{"compound": "low-density non-crystalline InGaZnO₄ (mass density 5.53 g/cm³)", "system": "Ga atom (neighbours O at 1.78, 1.86 and 1.89 Å; nearest metal In at 2.89 Å; 1.71 Å from the defect) with the most spin in its sphere at an O vacancy (charge +1; the missing O was bonded to 1 In and 2 Ga; nearest metals Ga at 1.7 Å, In at 1.8 Å, Ga at 2.5 Å, Zn at 3.4 Å and In at 3.4 Å)", "method": "LAK on r2SCAN geometries", "remark": "a learned potential made the glass; this form is never the stable one in HSE06", "Ns↑ − Ns↓ in the atom's PAW sphere [electrons]": 0.063, "p-projected spin density integrated over the atomic PAW sphere [electrons]": 0.085, "d component of the site-projected spin magnetisation (PAW sphere) [electrons]": 0.013}